[r²SCAN+rVV10 with independent particles and HSE06's gap] KBO2 [R-3c], gap: HSE06, wavelength: 589, thickness: 500: difference in optical absorption threshold between polarizations = 0.17 eV, optical absorption coefficient α at 589 nm = 0.00 per μm, electronic contribution to the relative permittivity at the independent-particle level = 2.37, Abbe number V_d = 75.3
[r²SCAN+rVV10 with independent particles and HSE06's gap] Na11Si6As5Te22 [C2], gap: HSE06, wavelength: 589, thickness: 30: difference in optical absorption threshold between polarizations = 0.10 eV, optical absorption coefficient α at 589 nm = 16.03 per μm, theoretical maximum solar cell efficiency for a film 30 nm thick = 16.9 %, electronic contribution to the relative permittivity at the independent-particle level = 10.94
[r²SCAN with independent particles and HSE06's gap] Y2TiSiO7 [Cm], gap: HSE06, wavelength: 589, thickness: 500: difference in optical absorption threshold between polarizations = 0.03 eV, optical absorption coefficient α at 589 nm = 0.00 per μm, electronic contribution to the relative permittivity at the independent-particle level = 3.27, Abbe number V_d = 44.9
[r²SCAN+rVV10 with independent particles and HSE06's gap] Pb3(CN2)S2 [C2/m], gap: HSE06, wavelength: 589, thickness: 500: difference in optical absorption threshold between polarizations = 0.22 eV, optical absorption coefficient α at 589 nm = 0.00 per μm, theoretical maximum solar cell efficiency for a film 500 nm thick = 12.9 %, electronic contribution to the relative permittivity at the independent-particle level = 8.47
[r²SCAN with independent particles and G0W0's gap] ScAs2P3 [P21/m], gap: G0W0, wavelength: 1064, thickness: 500: difference in optical absorption threshold between polarizations = 0.32 eV, theoretical maximum solar cell efficiency for a film 500 nm thick = 10.2 %, electronic contribution to the relative permittivity at the independent-particle level = 14.79
[r²SCAN+rVV10 with independent particles and HSE06's gap] cubic Sc2O3, gap: HSE06, wavelength: 589, thickness: 500: difference in optical absorption threshold between polarizations = 0.00 eV, optical absorption coefficient α at 589 nm = 0.00 per μm, electronic contribution to the relative permittivity at the independent-particle level = 3.92, Abbe number V_d = 41.2 [lab value: electronic permittivity 4 (from n squared)]
[r²SCAN with independent particles and G0W0's gap] NaAs [P21/c], gap: G0W0, wavelength: 589, thickness: 100: difference in optical absorption threshold between polarizations = 0.31 eV, optical absorption coefficient α at 589 nm = 11.80 per μm, theoretical maximum solar cell efficiency for a film 100 nm thick = 22.6 %, electronic contribution to the relative permittivity at the independent-particle level = 8.25
[r²SCAN+rVV10 with independent particles and G0W0's gap] KSr3SnSb [Pmc21], gap: G0W0, wavelength: 1064, thickness: 500: difference in optical absorption threshold between polarizations = 0.56 eV, optical absorption coefficient α at 1064 nm = 3.57 per μm, theoretical maximum solar cell efficiency for a film 500 nm thick = 20.0 %, electronic contribution to the relative permittivity at the independent-particle level = 11.17
[r²SCAN with independent particles and HSE06's gap] Rb4ZnO3 [P63/mmc], gap: HSE06, wavelength: 589, thickness: 500: difference in optical absorption threshold between polarizations = 0.55 eV, optical absorption coefficient α at 589 nm = 4.18 per μm, theoretical maximum solar cell efficiency for a film 500 nm thick = 27.7 %, electronic contribution to the relative permittivity at the independent-particle level = 2.89
[r²SCAN with independent particles and HSE06's gap] SiI2 [Pnma]: difference in optical absorption threshold between polarizations = 1.40 eV
[r²SCAN+D4 with independent particles and HSE06's gap] SbSCl [P21/m]: difference in optical absorption threshold between polarizations = 0.44 eV
[an independent-particle absorption spectrum (r²SCAN, shifted to HSE06's gap)] tetragonal zircon BiVO4: difference in optical absorption threshold between polarizations = 0.12 eV, optical absorption coefficient α at 589 nm = 0.00 per μm, birefringence (λ = 589 nm) = 0.289, computed energy of the absorption threshold above the fundamental gap = 0.00 eV
[r²SCAN with independent particles and HSE06's gap] CsCuO [Cmcm]: difference in optical absorption threshold between polarizations = 1.43 eV
[r²SCAN+rVV10 with independent particles and HSE06's gap] CaGe2S5 [Fd-3m]: difference in optical absorption threshold between polarizations = 0.00 eV, optical absorption coefficient α at 589 nm = 0.00 per μm
[r²SCAN+rVV10 with independent particles and HSE06's gap] Mg5TaO3N3 [Cm], gap: HSE06, wavelength: 1550, thickness: 500: difference in optical absorption threshold between polarizations = 2.05 eV, optical absorption coefficient α at 1550 nm = 0.00 per μm, theoretical maximum solar cell efficiency for a film 500 nm thick = 17.4 %, electronic contribution to the relative permittivity at the independent-particle level = 5.18
[an independent-particle absorption spectrum (r²SCAN, shifted to HSE06's gap)] zircon-type ScVO4 [I41/amd]: difference in optical absorption threshold between polarizations = 0.03 eV, optical absorption coefficient α at 589 nm = 0.00 per μm, birefringence (λ = 589 nm) = 0.181, computed energy of the absorption threshold above the fundamental gap = 0.50 eV
[r²SCAN with independent particles and HSE06's gap] LiCuO [I4/mmm]: difference in optical absorption threshold between polarizations = 0.28 eV
[PBEsol with independent particles and HSE06's gap] LuAcS3 [Pnma], gap: HSE06, wavelength: 589, thickness: 500: difference in optical absorption threshold between polarizations = 0.21 eV, optical absorption coefficient α at 589 nm = 0.11 per μm, theoretical maximum solar cell efficiency for a film 500 nm thick = 5.4 %, electronic contribution to the relative permittivity at the independent-particle level = 7.26
[r²SCAN+rVV10 with independent particles and HSE06's gap] Cs3S4I9 [P2], gap: HSE06, wavelength: 589, thickness: 500: difference in optical absorption threshold between polarizations = 0.40 eV, optical absorption coefficient α at 589 nm = 0.00 per μm, theoretical maximum solar cell efficiency for a film 500 nm thick = 8.9 %, electronic contribution to the relative permittivity at the independent-particle level = 4.66
[r²SCAN+D4 with independent particles and HSE06's gap] W2O3Cl6 [Cmm2]: difference in optical absorption threshold between polarizations = 0.85 eV
[r²SCAN with independent particles and G0W0's gap] Tc5ZnGa3Si6 [C2], gap: G0W0, wavelength: 589, thickness: 500: difference in optical absorption threshold between polarizations = 0.20 eV, optical absorption coefficient α at 589 nm = 25.57 per μm, theoretical maximum solar cell efficiency for a film 500 nm thick = 21.6 %, electronic contribution to the relative permittivity at the independent-particle level = 21.22
[r²SCAN+rVV10 with independent particles and G0W0's gap] 6H-Ba3SrTa2O9, gap: G0W0, wavelength: 233, thickness: 500: difference in optical absorption threshold between polarizations = 0.19 eV, optical absorption coefficient α at 233 nm = 0.00 per μm, electronic contribution to the relative permittivity at the independent-particle level = 3.57, Abbe number V_d = 49.3
[r²SCAN with independent particles and HSE06's gap] NaSiC2 [P-3m1], gap: HSE06, wavelength: 589, thickness: 500: difference in optical absorption threshold between polarizations = 1.76 eV, optical absorption coefficient α at 589 nm = 6.74 per μm, theoretical maximum solar cell efficiency for a film 500 nm thick = 24.1 %, electronic contribution to the relative permittivity at the independent-particle level = 5.10
[r²SCAN with independent particles and G0W0's gap] Na16PdO7 [Fm-3m], gap: G0W0, wavelength: 589, thickness: 500: difference in optical absorption threshold between polarizations = 0.00 eV, optical absorption coefficient α at 589 nm = 0.00 per μm, theoretical maximum solar cell efficiency for a film 500 nm thick = 5.1 %, electronic contribution to the relative permittivity at the independent-particle level = 3.65, Abbe number V_d = 4.4